First-principles data

Formula & System & Theory & Remark & Result \\
\hline
amorphous In-Ga oxide (In:Ga = 3:1) & In atom (bonded to 5 O at 2.04 to 2.31 Å), defect-free, quenched sample 7 & r²SCAN & such values missed their lab check, which had only other elements; a learned potential made the glass; the sign means little, as η is near 1 & C_Q (e²qQ/h) of ¹¹⁵In -157 MHz; quadrupolar asymmetry parameter η$_{Q}$ 0.90 \\
non-crystalline In-Ga oxide of metal composition In:Ga = 1:1 & In atom (bonded to 5 O; 2.66 Å from the defect) at interstitial H (charge +1; as a hydroxyl; nearest metals Ga at 2.4 Å, In at 2.6 Å, In at 2.6 Å, In at 2.7 Å and In at 2.9 Å) & LAK on r²SCAN geometries & such values missed their lab check, which had only other elements; a learned potential made the glass & C_Q (e²qQ/h) of ¹¹⁵In -202 MHz \\
amorphous form of In$_{2}$O$_{3}$ & In atom (bonded to 6 O at 2.13 to 2.23 Å) (the lower in coupling of 2 such), defect-free, quenched sample 6 & HSE06 on r²SCAN geometries & such values missed their lab check, which had only other elements; a learned potential made the glass & C_Q (e²qQ/h) of ¹¹⁵In 153 MHz \\
non-crystalline In-Zn oxide of metal composition In:Zn = 2:1 & In atom (bonded to 6 O; 3.66 Å from the defect) at interstitial H (charge -1; as a hydroxyl; nearest metals Zn at 2.5 Å, In at 2.5 Å, Zn at 2.5 Å, In at 2.9 Å and Zn at 3.1 Å) & LAK on r²SCAN geometries & such values missed their lab check, which had only other elements; a learned potential made the glass; it may ionize in a larger cell; metals trap two of the electrons, and in HSE06 such forms are almost never as stable as charge +1 & C_Q (e²qQ/h) of ¹¹⁵In 180 MHz \\
amorphous indium gallium zinc oxide with an atomic ratio of In:Ga:Zn = 2:3:1 & In atom (bonded to 6 O at 2.11 to 2.40 Å), defect-free, quenched sample 8 & r²SCAN & such values missed their lab check, which had only other elements; a learned potential made the glass & C_Q (e²qQ/h) of ¹¹⁵In 241 MHz; quadrupolar asymmetry parameter η$_{Q}$ 0.34 \\
amorphous indium gallium zinc oxide with an atomic ratio of In:Ga:Zn = 4:1:1 & In atom (bonded to 5 O; 3.04 Å from the defect) at an O vacancy (charge +2; the missing O was bonded to 2 In and 1 Ga; nearest metals Ga at 2.2 Å, In at 2.3 Å, In at 2.4 Å, Zn at 3.0 Å and In at 3.0 Å) & r²SCAN & such values missed their lab check, which had only other elements; a learned potential made the glass; includes a lasting rearrangement of the glass & C_Q (e²qQ/h) of ¹¹⁵In 240 MHz; quadrupolar asymmetry parameter η$_{Q}$ 0.46 \\